[r²SCAN+SOC] SrLa2SnO6 (R-3, No. 148), uniaxial strain ∥ [11-20]: -3%: energy difference ΔE with respect to the unstrained lattice = 6.437 meV/atom, σ (uniaxial, tension positive) = -4.263 GPa
[GGA-PBEsol] cubic GaSb, +2.4% biaxial strain parallel to (111): energy difference ΔE with respect to the unstrained lattice = 10.98 meV/atom, half-trace of the in-plane stress tensor (compression negative) = 2.517 GPa
[HISS] CdHg5S4Te2 (P3m1), +3% uniaxial strain along [11-20]: energy difference ΔE with respect to the unstrained lattice = 3.572 meV/atom, σ (uniaxial, tension positive) = 1.450 GPa
[GGA-PBEsol] chalcopyrite-type ZnSnSb2, +1.2% biaxial strain parallel to (001): energy difference ΔE with respect to the unstrained lattice = 1.700 meV/atom, half-trace of the in-plane stress tensor (compression negative) = 0.757 GPa
[GGA-PBEsol] Mg4YSc3Ir2 (Amm2, No. 38), -0.75% biaxial strain parallel to (010): energy difference ΔE with respect to the unstrained lattice = 0.610 meV/atom, half-trace of the in-plane stress tensor (compression negative) = -0.585 GPa
[SOGGA] wurtzite CdO (P63mc), +2% uniaxial strain along [1-100], other dimensions held: energy difference ΔE with respect to the unstrained lattice = 2.600 meV/atom, σ (uniaxial, tension positive) = 2.756 GPa
[DFT-LDA] MgZn3S4 (P-43m), -1.5% biaxial strain in the (001) plane: energy difference ΔE with respect to the unstrained lattice = 2.454 meV/atom, half-trace of the in-plane stress tensor (compression negative) = -1.335 GPa
[r²SCAN+D3(BJ)+SOC] BaZnTe2O7 (Ama2), -2% biaxial strain in the (001) plane: energy difference ΔE with respect to the unstrained lattice = 7.606 meV/atom, half-trace of the in-plane stress tensor (compression negative) = -4.462 GPa
[GGA-PBEsol] RbNbSe3 (Cmc21, No. 36), +2% equibiaxial strain in (001), other strain components zero: energy difference ΔE with respect to the unstrained lattice = 2.762 meV/atom, half-trace of the in-plane stress tensor (compression negative) = 0.743 GPa
[GFN1-xTB (tight binding)] Ga3VO7 (R3m, No. 160), +1% biaxial strain parallel to (11-20): energy difference ΔE with respect to the unstrained lattice = 1.280 meV/atom, half-trace of the in-plane stress tensor (compression negative) = 1.730 GPa
[PBEsol+D3] KNa2ZnH5 (Immm, No. 71), -1.5% biaxial strain parallel to (001): energy difference ΔE with respect to the unstrained lattice = 1.879 meV/atom, half-trace of the in-plane stress tensor (compression negative) = -1.174 GPa
[AM05] BaLaNO (R3m, No. 160), +0.5% biaxial strain parallel to (10-10): energy difference ΔE with respect to the unstrained lattice = 0.367 meV/atom, half-trace of the in-plane stress tensor (compression negative) = 0.606 GPa
[GGA-PBEsol] hexagonal La2O3 (P-3m1), +2.4% biaxial strain in the (10-10) plane, other dimensions held: energy difference ΔE with respect to the unstrained lattice = 13.44 meV/atom, half-trace of the in-plane stress tensor (compression negative) = 5.620 GPa
[MACE-MPA-0+D3(BJ) (machine-learned potential)] cubic CaSiO3 perovskite (Pm-3m, No. 221), uniaxial strain ∥ [001]: +2%: energy difference ΔE with respect to the unstrained lattice = 3.339 meV/atom, σ (uniaxial, tension positive) = 5.582 GPa
[GGA-PBEsol] Cs2Cd2SnTe4 (C2/m), -3% uniaxial strain along [100]: energy difference ΔE with respect to the unstrained lattice = 3.952 meV/atom, σ (uniaxial, tension positive) = -1.157 GPa
[GGA-PBEsol] δ-Pd2Al3 (P-3m1), +2% biaxial strain in the (11-20) plane (remark: doubtful): energy difference ΔE with respect to the unstrained lattice = 9.204 meV/atom